First-principles data

hexagonal SiC (silicon carbide) (P6₃mc, #186), silicon interstitial at the 90-degree C-core basal-plane Shockley partial, 4H polytype, Burgers vector 1/3⟨1-100⟩, line along ⟨11-20⟩, glide plane (0001), core structure: glide set, with the single-period reconstruction, one defect per 12.3 Å of line | r2SCAN (remark: this method missed its lab check in Si; may include the metastable core's own relaxation) | binding energy to the dislocation (positive = attractive) at a Fermi level 0.51 eV above the VBM: 5.40 eV | binding energy to the dislocation (positive = attractive) at a Fermi level 2.07 eV above the VBM: 7.52 eV
cubic AlAs (aluminum arsenide) (F-43m, #216), interstitial Cu at the Al core of the 60° perfect dislocation, Burgers vector 1/2⟨110⟩, line along ⟨110⟩, glide plane (111), core structure: glide set, with a 5/7 ring and a single period, one defect per 16.1 Å of line | r2SCAN (remark: this method missed its lab check in Si) | binding energy to the dislocation in charge state 0 (positive = attractive): 1.53 eV
cubic Si (silicon) (Fd-3m, #227), Co substituting for Si at the Lomer dislocation, Burgers vector 1/2⟨110⟩, line along ⟨110⟩, glide plane (001), core structure: 5/7 ring, one defect per 15.4 Å of line | HSE06 on r2SCAN geometries (remark: the same calculation in r2SCAN missed its lab check; may be much too strong, as the cell's other dislocations add to the shear; the crystal between the cell's cores is strongly sheared) | binding energy to the dislocation (positive = attractive) at a Fermi level 0.23 eV above the VBM: 0.86 eV